Computed values

With GGA-PBE, we obtain for neutral antisite Zr on the Hf sublattice (ZrHf) in orthorhombic HfZrO₄ in Pmn2₁, #31 (24-atom simulation cell, with respect to the elemental phases) (remark: doubtful: it includes the strain energy of another functional's geometry) a formation enthalpy of 0.4 eV.